Simulation summary

C14 Be2W (P63/mmc), neutral Be vacancy (site 2 of 2), 36-atom cell / r2SCAN meta-GGA / average outward movement of the atoms coordinating the defect site -0.003 Å / largest atomic shift in the host crystal 0.036 Å
Ni2Pd9Te (P4/mmm, No. 123), neutral antisite Te on the Pd sublattice (site 4 of 4), 24-atom host supercell / DFT (PBEsol) / average outward movement of the atoms coordinating the defect site 0.048 Å / largest atomic shift in the host crystal 0.242 Å
Pt4IrSc5 (P4/mmm, No. 123), neutral Ir vacancy, 40-atom host supercell / r2SCAN meta-GGA / average outward movement of the atoms coordinating the defect site -0.030 Å / largest atomic shift in the host crystal 0.073 Å
Nb8AsP7 (P1, No. 1), neutral P vacancy (site 4 of 4), 32-atom host supercell / DFT (PBEsol) / average outward movement of the atoms coordinating the defect site 0.005 Å / largest atomic shift in the host crystal 0.052 Å
Hf5ScN6 (C2/m, No. 12), neutral antisite Sc on the Hf sublattice (site 2 of 3), 36-atom host supercell / r2SCAN meta-GGA / average outward movement of the atoms coordinating the defect site 0.006 Å / largest atomic shift in the host crystal 0.023 Å
IrTiLiSi (F-43m, No. 216), neutral Si vacancy, 64-atom host supercell / r2SCAN meta-GGA / average outward movement of the atoms coordinating the defect site -0.008 Å / largest atomic shift in the host crystal 0.110 Å
Co2RhHf3 (P4/mmm, No. 123), neutral Co vacancy, 24-atom host supercell / r2SCAN meta-GGA / average outward movement of the atoms coordinating the defect site -0.037 Å / largest atomic shift in the host crystal 0.061 Å
VW2Ta5C8 (Cm, No. 8), neutral C vacancy (next to 3 Ta and 3 W), 48-atom host supercell / r2SCAN meta-GGA / average outward movement of the atoms coordinating the defect site 0.067 Å / largest atomic shift in the host crystal 0.124 Å
Nb2VMo (Fm-3m), neutral Nb-on-Mo antisite, 32-atom cell / r2SCAN meta-GGA / average outward movement of the atoms coordinating the defect site 0.035 Å / largest atomic shift in the host crystal 0.035 Å
Zn2Rh2Ba (I4/mmm, No. 139), neutral Rh vacancy, 25-atom host supercell / DFT (PBEsol) / average outward movement of the atoms coordinating the defect site -0.169 Å / largest atomic shift in the host crystal 0.205 Å
Y4S3O4 (Amm2), neutral Y vacancy (site 1 of 3), 33-atom cell / r2SCAN meta-GGA / average outward movement of the atoms coordinating the defect site 0.211 Å / largest atomic shift in the host crystal 0.264 Å
MnCs3Cl5 (I4/mcm, No. 140), neutral Cs vacancy (10-fold site), 36-atom host supercell / r2SCAN meta-GGA / average outward movement of the atoms coordinating the defect site 0.255 Å / largest atomic shift in the host crystal 0.274 Å